First-principles data

DFT (PBE) gives rhombohedral TiSi$_{3}$O$_{8}$ [R$\bar{3}$m] (R-3m order with 38% unlike pairs) a volume of 19.3 Å³/atom.
DFT (PBE) predicts that trigonal TiSiC$_{2}$ [P3m1] has a formation energy of -0.14 eV/atom.